DFT results

DFT (r2SCAN) gives Sc at the symmetric (10-11)[1-210] tilt GB in Ru (hcp) (taking the place of ruthenium atoms, 2.53 solute atoms per square nanometre) a shortest scandium-ruthenium distance of 2.65 Å, a q_Bader(Sc solute) of 1.51 e and a normal expansion relative to the clean grain boundary of 0.08 Å.